{"compound": "KCrHfO4", "space_group": "Pm", "method": "r2SCAN+U", "formation energy [eV/atom]": -2.86}